Within rev-vdW-DF2, the band of the bend of OH bonded to Si (mixed with the Si-O stretch of OH bonded to Si; the 2nd highest in wavenumber of 3 such; one mode per cell) at the reacting site after the step O-H* + SiPh(OMe)3 → O-SiPh(OMe)2* + MeOH on OH-terminated α-cristobalite SiO2(101) with 4.9 single Si-OH groups per nm² (in-plane cell area of 1.6 nm²) (remark: such values missed their lab check in r2SCAN+rVV10; the product may have lower forms) is found to have a band position (harmonic approximation) of 906 1/cm.
Within LAK on r2SCAN geometries, Ge (Fd-3m) with S on 3.12% of the Ge sites (1.4×10²¹ cm⁻³) (periodic array of neutral dopants, at the undoped r2SCAN lattice, no spin-orbit coupling, conduction band edge taken at L) (remark: not checked against measurements; its carriers are neither clearly free nor bound; the conduction band edge is ill-defined) is found to have a ΔE of the lowest split CBM level (doped minus undoped) of -0.836 eV, an unfolding weight of the lowest-energy CBM sublevel of 20 %, a doping-induced shift of the second-lowest level of the split conduction band edge of -0.082 eV and a spectral weight carried by the second-lowest level arising from the conduction-band-edge splitting of 71 %.